Simulation summary

formula & space group & system & method & remark & E$_{surf}$ [J/m²] \\
\hline
ZrIr$_{2}$ & I4$_{1}$/amd & (001) surface plane, 18.5 Å thin film & r²SCAN+SOC & doubtful: it includes the strain energy of another functional's geometry & 2.56 \\
Mg6Ir2Ag & P-3m1 & (11-20) surface, 9.1 Å film & MACE-MPA-0 (machine-learned potential) & - & 0.95 \\
MgAg$_{2}$GeSe$_{4}$ & I$\bar{4}$ & (100) surface plane, 14.8 Å thin film & DFT-LDA & doubtful: it includes the strain energy of another functional's geometry & 0.66 \\
Sr$_{2}$Ir & Fm$\bar{3}$m & (110) surface plane, 12.6 Å thin film & HSE06 hybrid DFT & doubtful: it includes the strain energy of another functional's geometry & 0.63 \\
CsCuCoS$_{2}$ & I$\bar{4}$m2 & (100) surface plane, 7.7 Å thin film & GGA-PBEsol & - & 0.38 \\
ordered Sc$_{0.4}$In$_{0.4}$Ga$_{0.2}$N & C2/m & (100) surface plane, 13.8 Å thin film & r²SCAN+rVV10 & - & 3.06 \\
NiCu4 & I4/m & (110) surface, 7.9 Å film & DFT-LDA & doubtful: it includes the strain energy of another functional's geometry & 2.25 \\
AgCu$_{5}$ & Amm2 & (010) surface plane, 7.9 Å thin film & HSE06 hybrid DFT & doubtful: it includes the strain energy of another functional's geometry & 1.25 \\
Mn$_{3}$B$_{2}$ & P4/mbm & (101) surface plane, 5.1 Å thin film & PET-OMat-S (machine-learned potential) & - & 3.10 \\
MnNi2Al3 & P4/mmm & (110) surface, 7.9 Å film & MACE-MPA-0 (machine-learned potential) & - & 1.62 \\
ordered Hf$_{0.5}$Zr$_{0.5}$As$_{0.5}$P$_{0.5}$ & P$\bar{6}$m2 & (11$\bar{2}$0) surface plane, 7.4 Å thin film & GGA-PBEsol & - & 1.86 \\
Co5Pd3 & P3m1 & (11-20) surface, 5.2 Å film & GGA-PBEsol & - & 2.25 \\
BaIrGe & P4/nmm & (100) surface plane, 8.4 Å thin film & MACE-MPA-0 (machine-learned potential) & - & 0.62 \\
ZrTaSi & P4/nmm & (100) surface, 9.5 Å film & optB88-vdW & doubtful: it includes the strain energy of another functional's geometry & 2.54 \\
Cd$_{3}$Se$_{2}$Te & Fdd2 & (010) surface plane, 19.8 Å thin film & PET-OMat-S+D3(BJ) (machine-learned potential) & - & 0.40 \\
V$_{2}$FePt$_{6}$ & P$\bar{6}$2m & (10$\bar{1}$0) surface plane, 6.4 Å thin film & r2SCAN meta-GGA & not the ground state & 2.14 \\
Fe2TlSe2 & I4/mmm & (100) surface, 5.4 Å film & HSE06 hybrid DFT & doubtful: it includes the strain energy of another functional's geometry & 0.52 \\
BaTiRhP2 & #119 & (100) facet, 5.9 Å film & r2SCAN meta-GGA & doubtful: it includes the strain energy of another functional's geometry & 1.45 \\
Cd2SeTe & Cm & (010) surface, 11.1 Å film & PET-MAD-S 1.6+D3(BJ) (machine-learned potential) & - & 0.37 \\
chromium(II) bromide & P4$_{2}$/mnm & (001) surface plane, 7.5 Å thin film & PBEsol+U & doubtful: it includes the strain energy of another functional's geometry & 0.58 \\
Ca$_{2}$MgAsSb & Cmc2$_{1}$ & (100) surface plane, 6.6 Å thin film & MS0 & doubtful: it includes the strain energy of another functional's geometry & 0.89 \\
InAl$_{2}$C & P6$_{3}$/mmc & (10$\bar{1}$0) surface plane, 8.1 Å thin film & HISS & doubtful: it includes the strain energy of another functional's geometry & 1.01 \\
ordered GeSe$_{0.5}$Te$_{0.5}$ & Cm & (010) surface plane, 8.1 Å thin film & LAK & doubtful: it includes the strain energy of another functional's geometry & 0.16 \\
Y$_{3}$PdAg$_{2}$ & P4/mmm & (110) surface plane, 10.0 Å thin film & optB88-vdW & doubtful: it includes the strain energy of another functional's geometry & 1.14 \\